First-principles data

DFT (PBEsol) run on Sn₂Si₂CGe₃ in Cmm2, neutral vacancy on the Ge sublattice (next to 3 Si and 1 Sn), vs. pure elements, 32 atoms/cell finished: defect formation energy = 2.56 eV
SevenNet-0 (machine-learned potential) run on Sc₆AlSn in P4/mmm, neutral antisite Al on the Sn sublattice, vs. pure elements, 32 atoms/cell finished: defect formation energy = 0.90 eV
DFT (LDA) run on CaMg₂MnSe₄ in Fmmm, neutral vacancy on the Ca sublattice, vs. pure elements, 32 atoms/cell (remark: doubtful: it includes the strain energy of another functional's geometry) finished: defect formation energy = 4.56 eV
hybrid DFT (HSE06) run on Ba3SrPt3 in R-3, neutral Sr interstitial, 28-atom cell, from the pure elements (remark: doubtful: it includes the strain energy of another functional's geometry) finished: defect formation energy = -0.73 eV
hybrid DFT (HSE06) run on RuPtO₄ in P2₁/c, neutral B interstitial, vs. pure elements, 24 atoms/cell (remark: doubtful: it includes the strain energy of another functional's geometry) finished: defect formation energy = -1.49 eV
DFT (r2SCAN) run on face-centered cubic Zr, neutral B interstitial, vs. pure elements, 27 atoms/cell finished: defect formation energy = -0.75 eV
SCAN+rVV10 run on CeNi₉Si₂ in I4₁/amd, neutral antisite Si on the Ni sublattice (10-fold site), vs. pure elements, 24 atoms/cell (remark: doubtful: it includes the strain energy of another functional's geometry) finished: defect formation energy = -0.79 eV
hybrid DFT (HSE06) run on Nb₅MoSn₂ in P4̄m2, neutral vacancy on the Sn sublattice, vs. pure elements, 32 atoms/cell (remark: doubtful: it includes the strain energy of another functional's geometry) finished: defect formation energy = 5.34 eV
DFT (PBEsol) run on Na₃LiWO₅ in P1̄, neutral antisite W on the Na sublattice (site 2 of 3), vs. pure elements, 40 atoms/cell finished: defect formation energy = 5.12 eV
N12 run on Pd₈In₂Bi in P4/mmm, neutral vacancy on the In sublattice, vs. pure elements, 33 atoms/cell (remark: doubtful: it includes the strain energy of another functional's geometry) finished: defect formation energy = 3.86 eV
r²SCAN+rVV10 run on Ta3Mn7FeAl in P3m1, neutral Ta vacancy (next to 3 Al, 3 Fe, 9 Mn and 1 Ta), 36-atom cell, from the pure elements (remark: doubtful: it includes the strain energy of another functional's geometry) finished: defect formation energy = 4.64 eV
DFT (PBEsol) run on Ga₄N₂PSb in Pmm2, neutral antisite Ga on the Sb sublattice, vs. pure elements, 32 atoms/cell finished: defect formation energy = -1.39 eV
PET-OMat-S (machine-learned potential) run on Sc₂Mn₃Al in R3̄m, neutral antisite Mn on the Al sublattice, vs. pure elements, 24 atoms/cell finished: defect formation energy = 0.51 eV
MACE-MPA-0 (machine-learned potential) run on Ga₆N₅Sb in Pm, neutral O interstitial, vs. pure elements, 24 atoms/cell finished: defect formation energy = -1.32 eV
optB86b-vdW run on CrIr2 in P-62m, neutral Ir vacancy (12-fold site), 27-atom cell, Cr-rich (remark: doubtful: it includes the strain energy of another functional's geometry) finished: defect formation energy = 2.03 eV
DFT (LDA) run on Cd₅Zn₂S₇ in Cm, neutral vacancy on the S sublattice (site 4 of 7), vs. pure elements, 28 atoms/cell (remark: doubtful: it includes the strain energy of another functional's geometry) finished: defect formation energy = 3.02 eV
hybrid DFT (HSE06) run on Sr₂Rh₄Ga₃Sn in P4̄m2, neutral antisite Sn on the Rh sublattice (site 1 of 3), vs. pure elements, 30 atoms/cell (remark: doubtful: it includes the strain energy of another functional's geometry) finished: defect formation energy = 1.87 eV
r²SCAN+D3(BJ) run on ordered MoS₁.₂₅Se₀.₂₅Te₀.₅ in Pm, neutral vacancy on the S sublattice (site 3 of 5), vs. pure elements, 24 atoms/cell finished: defect formation energy = 3.76 eV
DFT (LDA) run on Cd₆HgS₆Se in R3m, neutral vacancy on the Cd sublattice (site 4 of 6), vs. pure elements, 42 atoms/cell (remark: doubtful: it includes the strain energy of another functional's geometry) finished: defect formation energy = 4.17 eV
DFT (r2SCAN) run on Ca₂Ir₃Si in R3̄m, neutral H interstitial, vs. pure elements, 24 atoms/cell finished: defect formation energy = -0.11 eV
SCAN run on CaAg2AlS4 in I-42m, neutral Al vacancy, 32-atom cell, from the pure elements (remark: doubtful: it includes the strain energy of another functional's geometry) finished: defect formation energy = 5.80 eV
DFT (r2SCAN) run on LiB6C in Amm2, neutral B vacancy (site 3 of 5), 64-atom cell, from the pure elements finished: defect formation energy = 5.14 eV
hybrid DFT (HSE06) run on Pd₄Au₃Al in I4/mmm, neutral vacancy on the Pd sublattice, vs. pure elements, 32 atoms/cell (remark: doubtful: it includes the strain energy of another functional's geometry) finished: defect formation energy = 1.31 eV
vdW-DF-cx run on YAg in Pm3̄m, neutral antisite Y on the Ag sublattice, Ag-rich limit, 32-atom supercell (remark: doubtful: it includes the strain energy of another functional's geometry) finished: defect formation energy = 2.40 eV
rev-vdW-DF2 run on AgCuIn₂Bi₂ in F222, neutral antisite Bi on the Ag sublattice, vs. pure elements, 36 atoms/cell (remark: doubtful: it includes the strain energy of another functional's geometry) finished: defect formation energy = 1.27 eV
mBEEF run on Na₂SO₃ in P3̄, neutral vacancy on the Na sublattice (site 3 of 3), vs. pure elements, 36 atoms/cell (remark: doubtful: it includes the strain energy of another functional's geometry) finished: defect formation energy = 3.88 eV
r²SCAN+D4+SOC run on SrAs2S4 in P1, neutral Cu interstitial, 35-atom cell, from the pure elements (remark: doubtful: it includes the strain energy of another functional's geometry) finished: defect formation energy = 0.41 eV
PET-OMAD-S (machine-learned potential) run on Sc8C2O in C2/m, neutral H interstitial, 33-atom cell, from the pure elements finished: defect formation energy = -0.94 eV
DFT (PBEsol) run on ordered InP₀.₅Sb₀.₅ in Pm, neutral vacancy on the P sublattice (site 2 of 3), vs. pure elements, 24 atoms/cell finished: defect formation energy = 2.17 eV
DFT (PBEsol) run on LaY₃As₄ in Cmmm, neutral antisite La on the Y sublattice (site 1 of 2), vs. pure elements, 32 atoms/cell finished: defect formation energy = 0.41 eV
DFT (PBEsol) run on ordered Zr₀.₆₂₅Ti₀.₃₇₅N in P2/m, neutral vacancy on the Ti sublattice (site 3 of 3), vs. pure elements, 32 atoms/cell finished: defect formation energy = 3.93 eV
vdW-DF2 run on Ti2Pt3Ni3 in Pmmm, neutral Ti-on-Pt antisite (next to 6 Ni, 2 Pt and 4 Ti), 32-atom cell, from the pure elements (remark: doubtful: it includes the strain energy of another functional's geometry) finished: defect formation energy = 1.16 eV